## V₃Co₇ (space group C2/m), +0.5% biaxial strain in the (100) plane
DFT (r2SCAN) results
maximum first-shell bond length around vanadium: 2.729 Å
ε_⊥ (normal to the (100) plane): -0.378 %

## LaV₂O₆ (space group C2/m), +1.5% biaxial strain in the (010) plane
DFT-PBEsol results
maximum first-shell bond length around vanadium: 1.955 Å
ε_⊥ (normal to the (010) plane): -0.425 %

## YScTi₂V₂Ir₄ (space group C222), -3% biaxial strain in the (001) plane
DFT (r2SCAN) results
maximum first-shell bond length around vanadium: 2.458 Å
ε_⊥ (normal to the (001) plane): 3.511 %

## VPd5 (space group Cmmm)
DFT (r2SCAN) results
maximum first-shell bond length around vanadium: 2.752 Å

## TiVO₄ (space group Pmc2₁), +0.75% biaxial strain in the (001) plane
DFT-PBEsol results
maximum first-shell bond length around vanadium: 1.948 Å
ε_⊥ (normal to the (001) plane): -0.418 %

## magnesium pyrovanadate (space group P1̄), -1% uniaxial strain along [010]
hybrid DFT (HSE06) results
maximum first-shell bond length around vanadium: 1.803 Å
average Poisson strain: 0.158 %

## V₃CP (space group Cmcm)
DFT (r2SCAN) results
maximum first-shell bond length around vanadium: 2.071 Å

## calcium orthovanadate (space group C2/m), -0.75% uniaxial strain along [010]
DFT (r2SCAN) results
maximum first-shell bond length around vanadium: 1.732 Å
average Poisson strain: 0.207 %

## W₂V₂S₅Te₃ (space group Pm), -0.75% biaxial strain in the (100) plane
r²SCAN+D3(BJ) results
maximum first-shell bond length around vanadium: 2.390 Å
ε_⊥ (normal to the (100) plane): 0.218 %

## BaV3O8 (space group C2/m), +1% biaxial strain in the (001) plane
DFT (r2SCAN) results
maximum first-shell bond length around vanadium: 1.912 Å
ε_⊥ (normal to the (001) plane): -0.753 %

## FeV₂S₆ (space group C2/m), -1% uniaxial strain along [010]
r²SCAN+D3(BJ) results
maximum first-shell bond length around vanadium: 2.482 Å
average Poisson strain: 0.212 %

## VHf2SeS5 (space group Cm), at 2 GPa
rVV10 results
maximum first-shell bond length around vanadium: 2.503 Å
(V − V_0)/V_0: -4.783 %

## V₈CrMo₃ (space group C2/m), +0.5% biaxial strain in the (100) plane
DFT (r2SCAN) results
maximum first-shell bond length around vanadium: 3.081 Å
ε_⊥ (normal to the (100) plane): -0.508 %

## V₂ReS₆ (space group Cm), -0.75% uniaxial strain along [010]
r²SCAN+D3(BJ) results
maximum first-shell bond length around vanadium: 2.338 Å
average Poisson strain: 0.167 %

## Mo₃VS₂Se₆ (space group Pm), +2.4% biaxial strain in the (001) plane
r²SCAN+D3(BJ) results
maximum first-shell bond length around vanadium: 2.501 Å
ε_⊥ (normal to the (001) plane): -1.128 %

## calcium metavanadate (space group C2/m), -1.2% biaxial strain in the (001) plane
DFT (r2SCAN) results
maximum first-shell bond length around vanadium: 2.001 Å
ε_⊥ (normal to the (001) plane): 1.034 %

## VFe₅S₈ (space group Pm), at 10 GPa
DFT (r2SCAN) results
maximum first-shell bond length around vanadium: 2.310 Å
(V − V_0)/V_0: -10.28 %

## VAu2 (space group Cmcm), -0.5% biaxial strain in the (001) plane
DFT-PBEsol results
maximum first-shell bond length around vanadium: 2.821 Å
ε_⊥ (normal to the (001) plane): 0.183 %

## Mg₂V₃O₈ (space group C2/m), +1.5% biaxial strain in the (001) plane
hybrid DFT (HSE06) results
maximum first-shell bond length around vanadium: 2.172 Å
ε_⊥ (normal to the (001) plane): -1.317 %

## Nb3V (space group Cmcm)
DFT (r2SCAN) results
maximum first-shell bond length around vanadium: 3.310 Å

## Hf2TiVO8 (space group Pmm2)
DFT (r2SCAN) results
maximum first-shell bond length around vanadium: 1.984 Å

## alpha-CV₂, -1% uniaxial strain along [100]
DFT (r2SCAN) results
maximum first-shell bond length around vanadium: 2.037 Å
average Poisson strain: 0.263 %

## V6WFe (space group Amm2)
DFT (r2SCAN) results
maximum first-shell bond length around vanadium: 3.032 Å

## V₁₅Fe (space group Cmmm), at 8 GPa
DFT (r2SCAN) results
maximum first-shell bond length around vanadium: 2.971 Å
(V − V_0)/V_0: -3.637 %

## B19 VPt, at 2.5 GPa
DFT (r2SCAN) results
maximum first-shell bond length around vanadium: 2.773 Å
(V − V_0)/V_0: -0.941 %

## V2WSiGe5 (space group P1)
DFT (r2SCAN) results
maximum first-shell bond length around vanadium: 2.789 Å

## vanadium monoselenide (space group Cmcm), -1.5% uniaxial strain along [010]
DFT-PBEsol results
maximum first-shell bond length around vanadium: 2.569 Å
average Poisson strain: 0.397 %

## V₁₁Co (space group Immm)
DFT (r2SCAN) results
maximum first-shell bond length around vanadium: 2.598 Å

## Ti₂VSi₃ (space group Amm2), -1% biaxial strain in the (010) plane
DFT (r2SCAN) results
maximum first-shell bond length around vanadium: 2.832 Å
ε_⊥ (normal to the (010) plane): 0.943 %

## HfTi₂VO₈ (space group C222), +0.8% biaxial strain in the (100) plane
DFT (r2SCAN) results
maximum first-shell bond length around vanadium: 1.973 Å
ε_⊥ (normal to the (100) plane): -0.914 %

## V₂Au (space group C2/m), +1% biaxial strain in the (100) plane
DFT (r2SCAN) results
maximum first-shell bond length around vanadium: 3.203 Å
ε_⊥ (normal to the (100) plane): -1.069 %